Simulation summary

AcGa<sub>3</sub>(BO<sub>3</sub>)<sub>4</sub> (space group R32, No. 155) | r2SCAN + SOC | r2SCAN+SOC band gap: 5.04 eV
K<sub>2</sub>ScSbTe<sub>4</sub> (space group P2/m, No. 10) | r2SCAN + SOC | r2SCAN+SOC band gap: 1.25 eV
ZnGa<sub>2</sub>Te<sub>2</sub>S<sub>2</sub> (space group P1, No. 1) | r2SCAN + SOC | r2SCAN+SOC band gap: 1.86 eV
SrZrSi<sub>3</sub>O<sub>9</sub> (space group P-6c2, No. 188) | r2SCAN + SOC | r2SCAN+SOC band gap: 5.36 eV
ordered Mg<sub>0.75</sub>Cd<sub>0.25</sub>O (space group Cmmm, No. 65) | r2SCAN + SOC | r2SCAN+SOC band gap: 3.09 eV
Rb-K-Mg-Sn compound Rb<sub>3</sub>KMg<sub>2</sub>Sn<sub>2</sub> (space group Pm, No. 6) | r2SCAN + SOC | r2SCAN+SOC band gap: 0.42 eV
C<sub>15</sub>H<sub>11</sub>NO<sub>2</sub> (space group P-1, No. 2) | r2SCAN + SOC | r2SCAN+SOC band gap: 2.75 eV
Ca3 Ce1 Na2 Se6 (space group C2/m, monoclinic) | r2SCAN + SOC | r2SCAN+SOC band gap: 0.91 eV
C48H26S2 (space group C2) | r2SCAN + SOC | r2SCAN+SOC band gap: 2.15 eV
sodium calcium titanium phosphide Na<sub>4</sub>Ca<sub>2</sub>TiP<sub>4</sub> (space group Cc, No. 9) | r2SCAN + SOC | r2SCAN+SOC band gap: 1.64 eV
rubidium lanthanum zinc bromide RbLaZnBr<sub>6</sub> (space group P-31c, No. 163) | r2SCAN + SOC | r2SCAN+SOC band gap: 3.90 eV
La2NCl3 (space group Ibam) | r2SCAN + SOC | r2SCAN+SOC band gap: 3.76 eV
rubidium copper oxide Rb<sub>7</sub>Cu<sub>3</sub>O<sub>8</sub> (space group P1, No. 1) | r2SCAN + SOC | r2SCAN+SOC band gap: 1.40 eV
NaAg5Cl6 (space group C2/m) | r2SCAN + SOC | r2SCAN+SOC band gap: 1.81 eV
TiV(PO<sub>4</sub>)<sub>3</sub> (space group R3c, No. 161) | r2SCAN + SOC | r2SCAN+SOC band gap: 1.64 eV
K<sub>2</sub>AuSbCl<sub>6</sub> (space group P1, No. 1) | r2SCAN + SOC | r2SCAN+SOC band gap: 3.02 eV
K<sub>3</sub>Nb(O<sub>2</sub>)<sub>4</sub> (potassium tetraperoxoniobate) (space group I-42m, No. 121) | r2SCAN + SOC | r2SCAN+SOC band gap: 3.30 eV
Li2CaGeBr6 (space group C2/c) | r2SCAN + SOC | r2SCAN+SOC band gap: 3.89 eV
potassium thorium chloride K<sub>2</sub>ThCl<sub>8</sub> (space group C2/m, No. 12) | r2SCAN + SOC | r2SCAN+SOC band gap: 3.25 eV
Cs4V2Se7 (space group C2/m) | r2SCAN + SOC | r2SCAN+SOC band gap: 0.93 eV
RbLu2CuSe3S (space group Cmcm) | r2SCAN + SOC | r2SCAN+SOC band gap: 1.32 eV
C<sub>3</sub>H<sub>3</sub>BrN<sub>2</sub> (space group P2<sub>1</sub>/c, No. 14) | r2SCAN + SOC | r2SCAN+SOC band gap: 4.34 eV
cesium zinc oxide Cs<sub>2</sub>Zn<sub>2</sub>O<sub>3</sub> (space group C2/m, No. 12) | r2SCAN + SOC | r2SCAN+SOC band gap: 2.33 eV
Cs<sub>2</sub>TeS<sub>4</sub> (space group C2/m, No. 12) | r2SCAN + SOC | r2SCAN+SOC band gap: 1.62 eV
Cs<sub>2</sub>SiCl<sub>6</sub> (space group Fm-3m, No. 225) | r2SCAN + SOC | r2SCAN+SOC band gap: 3.73 eV
C9H10N2O4 (space group P-1) | r2SCAN + SOC | r2SCAN+SOC band gap: 2.24 eV
mercury niobium oxide Hg<sub>2</sub>Nb<sub>2</sub>O<sub>7</sub> (space group Fd-3m, No. 227) | r2SCAN + SOC | r2SCAN+SOC band gap: 0.96 eV; vs lab value: band gap = 1.8 eV (n-type electrode)
Mg3(SO4)2(OH)2 (space group P43212) | r2SCAN + SOC | r2SCAN+SOC band gap: 6.56 eV
lithium thallium cadmium oxide LiTlCdO<sub>3</sub> (space group P2<sub>1</sub>/m, No. 11) | r2SCAN + SOC | r2SCAN+SOC band gap: 0.66 eV
C<sub>18</sub>H<sub>18</sub>SiSn (space group P-1, No. 2) | r2SCAN + SOC | r2SCAN+SOC band gap: 4.28 eV
sodium lithium copper telluride Na<sub>2</sub>LiCuTe<sub>2</sub> (space group Ibam, No. 72) | r2SCAN + SOC | r2SCAN+SOC band gap: 1.77 eV
cesium rubidium zinc hydride CsRb<sub>3</sub>Zn<sub>2</sub>H<sub>8</sub> (space group P-3m1, No. 164) | r2SCAN + SOC | r2SCAN+SOC band gap: 3.34 eV